Formula; Space group; System; Functional; Average DOS within approximately ±0.4 eV of the Fermi level [states/eV per atom]
Rh₂Ni₂AsP; P4mm; Pt_Rh center (next to 1 P), site fraction 1/8; GGA-PBEsol; 0.287